First-principles data

According to r2SCAN with HSE06's shift, melt-quenched amorphous Ti₀.₅₇Nb₀.₄₃O₂.₂₁₅ (remark: a learned potential made the glass) has a theoretical optical gap E_opt from Tauc extrapolation of 4.08 eV and a refractive index (633 nm) of 2.316.
At the r2SCAN with HSE06's shift level, amorphous Sn45Zn28Ga19In8 oxide (remark: a learned potential made the glass) shows a theoretical optical gap E_opt from Tauc extrapolation of 2.32 eV and a refractive index (633 nm) of 2.047.
According to r2SCAN with HSE06's shift, melt-quenched amorphous Hf₀.₉₁Te₀.₀₉O₂ (remark: a learned potential made the glass) has a theoretical optical gap E_opt from Tauc extrapolation of 4.82 eV and a refractive index (633 nm) of 2.093.
According to r2SCAN with HSE06's shift, melt-quenched amorphous Zn₀.₄₆Sn₀.₂₃In₀.₁₇W₀.₁₄O₁.₅₉₅ (remark: a learned potential made the glass) has a theoretical optical gap E_opt from Tauc extrapolation of 3.19 eV and a refractive index (633 nm) of 2.058.
According to r2SCAN with HSE06's shift, melt-quenched amorphous Ge₄₇Se₃₉Te₁₄ (remark: a learned potential made the glass; this method failed a lab check: Tauc gap, between like materials) has a theoretical optical gap E_opt from Tauc extrapolation of 0.726 eV.
According to r2SCAN with HSE06's shift, melt-quenched amorphous Ge₃₇Se₃₉Si₂₄ (remark: a learned potential made the glass; this method failed a lab check: Tauc gap, between like materials) has a theoretical optical gap E_opt from Tauc extrapolation of 0.839 eV.
At the r2SCAN with HSE06's shift level, melt-quenched amorphous Ge₂₃S₃₉Se₃₈ (remark: a learned potential made the glass; this method failed a lab check: Tauc gap, between like materials) shows a theoretical optical gap E_opt from Tauc extrapolation of 2.09 eV.
According to r2SCAN with HSE06's shift, melt-quenched amorphous SiYOxNy (Si:Y = 65:35, O:N = 46:54) (remark: a learned potential made the glass) has a theoretical optical gap E_opt from Tauc extrapolation of 4.43 eV and a refractive index (633 nm) of 1.966.
At the r2SCAN with HSE06's shift level, amorphous Ti68La32 oxide (remark: a learned potential made the glass) shows a theoretical optical gap E_opt from Tauc extrapolation of 4.24 eV and a refractive index (633 nm) of 2.270.
According to r2SCAN with HSE06's shift, melt-quenched amorphous Hf₀.₈₈Si₀.₁₂O₂ (remark: a learned potential made the glass) has a theoretical optical gap E_opt from Tauc extrapolation of 5.59 eV and a refractive index (633 nm) of 2.027.
According to r2SCAN with HSE06's shift, melt-quenched amorphous AlLaOxNy (Al:La = 54:46, O:N = 95:5) (remark: a learned potential made the glass) has a theoretical optical gap E_opt from Tauc extrapolation of 4.78 eV and a refractive index (633 nm) of 1.894.
According to r2SCAN with HSE06's shift, melt-quenched amorphous Sn₀.₇₇Zn₀.₁Al₀.₀₈Ga₀.₀₅O₁.₈₃₅ (remark: a learned potential made the glass) has a theoretical optical gap E_opt from Tauc extrapolation of 2.34 eV and a refractive index (633 nm) of 2.035.
According to r2SCAN with HSE06's shift, melt-quenched amorphous Ti₀.₄₂La₀.₃₉W₀.₁₉O₁.₉₉₅ (remark: a learned potential made the glass) has a theoretical optical gap E_opt from Tauc extrapolation of 4.19 eV and a refractive index (633 nm) of 2.172.
At the r2SCAN with HSE06's shift level, melt-quenched amorphous Ge₂₉Sb₃₀Se₁₉Te₂₂ (remark: a learned potential made the glass; this method failed a lab check: Tauc gap, between like materials) shows a theoretical optical gap E_opt from Tauc extrapolation of 0.396 eV.
According to r2SCAN with HSE06's shift, melt-quenched amorphous Si₀.₆₆Mg₀.₁₉Zr₀.₁₅O₁.₈₁ (remark: a learned potential made the glass) has a theoretical optical gap E_opt from Tauc extrapolation of 5.94 eV and a refractive index (633 nm) of 1.610.
According to r2SCAN with HSE06's shift, amorphous Si55Ge45 oxide (remark: a learned potential made the glass) has a theoretical optical gap E_opt from Tauc extrapolation of 5.91 eV and a refractive index (633 nm) of 1.528.
At the r2SCAN with HSE06's shift level, amorphous Ge23Sb23Se54 (remark: a learned potential made the glass; this method failed a lab check: Tauc gap, between like materials) shows a theoretical optical gap E_opt from Tauc extrapolation of 1.10 eV.
According to r2SCAN with HSE06's shift, melt-quenched amorphous As₄₆Se₅₄ (remark: a learned potential made the glass; this method failed a lab check: Tauc gap, between like materials) has a theoretical optical gap E_opt from Tauc extrapolation of 1.49 eV.
At the r2SCAN with HSE06's shift level, melt-quenched amorphous Se₅₂Si₃₆Sn₁₂ (remark: a learned potential made the glass; this method failed a lab check: Tauc gap, between like materials) shows a theoretical optical gap E_opt from Tauc extrapolation of 1.50 eV.
According to r2SCAN with HSE06's shift, amorphous Ge38Sb19Se43 (remark: a learned potential made the glass; this method failed a lab check: Tauc gap, between like materials) has a theoretical optical gap E_opt from Tauc extrapolation of 0.715 eV.
At the r2SCAN with HSE06's shift level, melt-quenched amorphous As₆Sb₁₇Se₃₇Te₄₀ (remark: a learned potential made the glass; this method failed a lab check: Tauc gap, between like materials) shows a theoretical optical gap E_opt from Tauc extrapolation of 0.773 eV.
At the r2SCAN with HSE06's shift level, melt-quenched amorphous ZrAlOxNy (Zr:Al = 77:23, O:N = 77:23) (remark: a learned potential made the glass) shows a theoretical optical gap E_opt from Tauc extrapolation of 3.66 eV and a refractive index (633 nm) of 2.268.
At the r2SCAN with HSE06's shift level, amorphous Al72Sr28 oxide (remark: a learned potential made the glass) shows a theoretical optical gap E_opt from Tauc extrapolation of 5.30 eV and a refractive index (633 nm) of 1.673.
At the r2SCAN with HSE06's shift level, melt-quenched amorphous Al₀.₆₈B₀.₁₁Ge₀.₁₁Y₀.₁O₁.₅₅₅ (remark: a learned potential made the glass) shows a theoretical optical gap E_opt from Tauc extrapolation of 5.47 eV and a refractive index (633 nm) of 1.714.